Computed values

Calculations on SiCl2F_ads → SiCl2_ads + F_ads on silicon-terminated CoSi2(111) with harmonic transition-state theory on rev-vdW-DF2 (remark: this method missed its lab check on barriers) yield a log10 of the forward rate constant in s⁻¹ (200 °C) of 6.6, a log10 of the forward rate constant in s⁻¹ (300 °C) of 7.6, a log10 of the forward rate constant in s⁻¹ (400 °C) of 8.4 and a log10 of the backward rate constant in s⁻¹ (300 °C, per site at unit coverages) of 10.2.
Calculations on the reaction RuCl4* + B* → RuCl3* + BCl* on Ru(0001) with harmonic transition-state theory on rev-vdW-DF2 (remark: this method missed its lab check on barriers; the saddle is only one stage's, and another may be higher; DFT didn't follow the whole path) yield a log10 of the forward rate constant in s⁻¹ (200 °C, per site at unit coverages) of 5.9, a log10 of the forward rate constant in s⁻¹ (300 °C, per site at unit coverages) of 7.1, a log10 of the forward rate constant in s⁻¹ (400 °C, per site at unit coverages) of 7.9 and a log10 of the backward rate constant in s⁻¹ (300 °C, per site at unit coverages) of 7.6.
Calculations on the ring-opening step cyclo[C(C)CCHCHCH]* -> CCHCHCHCC* on the Ir(111) surface with harmonic transition-state theory on optB88-vdW//rev-vdW-DF2 (remark: the same calculation in rev-vdW-DF2 missed its lab check on barriers) yield a log10 of the forward rate constant in s⁻¹ (200 °C) of 4.3, a log10 of the forward rate constant in s⁻¹ (300 °C) of 6.0, a log10 of the forward rate constant in s⁻¹ (400 °C) of 7.2 and a log10 of the backward rate constant in s⁻¹ (300 °C) of 2.3.
Calculations on the decomposition of adsorbed Al(CH3CH(CH2)CH3)(acac) to adsorbed Al(acac) and CH3CH(CH2)CH3 fragments on RhAl(110) with Al/Rh termination (acac: acetylacetonate) with harmonic transition-state theory on r²SCAN+rVV10//rev-vdW-DF2 (remark: the same calculation in rev-vdW-DF2 missed its lab check on barriers) yield a log10 of the forward rate constant in s⁻¹ (200 °C) of 4.3, a log10 of the forward rate constant in s⁻¹ (300 °C) of 6.1, a log10 of the forward rate constant in s⁻¹ (400 °C) of 7.5 and a log10 of the backward rate constant in s⁻¹ (300 °C, per site at unit coverages) of 6.6.
Calculations on the elementary step *CH3NH2 → *CH2NH2 + *H on the Si/Ti-terminated (131) facet of TiSi2 (C54 structure, a < b < c) with harmonic transition-state theory on optB88-vdW//rev-vdW-DF2 (remark: the same calculation in rev-vdW-DF2 missed its lab check on barriers) yield a log10 of the forward rate constant in s⁻¹ (200 °C) of 2.4, a log10 of the forward rate constant in s⁻¹ (300 °C) of 4.0, a log10 of the forward rate constant in s⁻¹ (400 °C) of 5.1, a log10 of the backward rate constant in s⁻¹ (300 °C, per site at unit coverages) of 7.6 and a log10 of the reaction probability per collision from the gas (300 °C) of 0.0.
Calculations on the reaction Co(iPr-dad)* → Co* + iPr-dad* on Al/Co-terminated CoAl(110) (iPr-dad: 1,4-diisopropyl-1,4-diazabutadiene) with harmonic transition-state theory on rev-vdW-DF2 (remark: this method missed its lab check on barriers; the program warned about an electronic state; DFT didn't follow the whole path) yield a log10 of the forward rate constant in s⁻¹ (200 °C) of 2.7, a log10 of the forward rate constant in s⁻¹ (300 °C) of 4.5, a log10 of the forward rate constant in s⁻¹ (400 °C) of 5.8 and a log10 of the backward rate constant in s⁻¹ (300 °C, per site at unit coverages) of 0.4.
Calculations on the reaction Mo(PF2)2(PF3)* → Mo(PF2)2* + PF3* on Mo(110) with harmonic transition-state theory on rev-vdW-DF2 (remark: this method missed its lab check on barriers; a ligand is bound by another atom than usual; the saddle is mainly another motion than the bond's breaking; a reactant or product has no intact minimum; further bonds break past the saddle) yield a log10 of the forward rate constant in s⁻¹ (200 °C) of 12.1, a log10 of the forward rate constant in s⁻¹ (300 °C) of 12.2 and a log10 of the forward rate constant in s⁻¹ (400 °C) of 12.3.
Calculations on the H-transfer step from adsorbed CH2C(O)CHCHCHC to the Rh(211) surface, CH2C(O)CHCHCHC* → CH2C(O)CCHCHC* + H* with harmonic transition-state theory on RPBE//rev-vdW-DF2 yield a log10 of the forward rate constant in s⁻¹ (200 °C) of 4.9, a log10 of the forward rate constant in s⁻¹ (300 °C) of 6.4, a log10 of the forward rate constant in s⁻¹ (400 °C) of 7.5 and a log10 of the backward rate constant in s⁻¹ (300 °C, per site at unit coverages) of 4.8.
Calculations on the reaction Al(N(CH3)3)* → Al* + N(CH3)3* on Cu(111) with harmonic transition-state theory on r²SCAN+rVV10//rev-vdW-DF2 (remark: the same calculation in rev-vdW-DF2 missed its lab check on barriers) yield a log10 of the forward rate constant in s⁻¹ (200 °C) of 3.4, a log10 of the forward rate constant in s⁻¹ (300 °C) of 5.2, a log10 of the forward rate constant in s⁻¹ (400 °C) of 6.4 and a log10 of the backward rate constant in s⁻¹ (300 °C, per site at unit coverages) of 8.7.
With harmonic transition-state theory on RPBE//rev-vdW-DF2, we obtain for the reaction CHCHO* → HCO* + CH* on Co(0001) a log10 of the forward rate constant in s⁻¹ (200 °C) of 5.7, a log10 of the forward rate constant in s⁻¹ (300 °C) of 7.0, a log10 of the forward rate constant in s⁻¹ (400 °C) of 7.9 and a log10 of the backward rate constant in s⁻¹ (300 °C, per site at unit coverages) of 8.8.
Calculations on the reaction SiCl2N(CH3)2* → SiClN(CH3)2* + Cl* on Si-terminated ZrSi2(021) (axes c < a < b) with harmonic transition-state theory on r²SCAN+rVV10//rev-vdW-DF2 (remark: the same calculation in rev-vdW-DF2 missed its lab check on barriers; the barrier may be too low, as DFT didn't follow the whole path) yield a log10 of the forward rate constant in s⁻¹ (200 °C) of 7.1, a log10 of the forward rate constant in s⁻¹ (300 °C) of 7.8, a log10 of the forward rate constant in s⁻¹ (400 °C) of 8.4 and a log10 of the backward rate constant in s⁻¹ (300 °C, per site at unit coverages) of 3.3.
Calculations on AlBrCl₃(a) → AlCl₃(a) + Br(a) on the Al-terminated (110) face of Al₃Ta with harmonic transition-state theory on r²SCAN+rVV10//rev-vdW-DF2 (remark: the same calculation in rev-vdW-DF2 missed its lab check on barriers) yield a log10 of the forward rate constant in s⁻¹ (200 °C) of 12.0, a log10 of the forward rate constant in s⁻¹ (300 °C) of 12.0, a log10 of the forward rate constant in s⁻¹ (400 °C) of 12.0 and a log10 of the backward rate constant in s⁻¹ (300 °C, per site at unit coverages) of 9.0.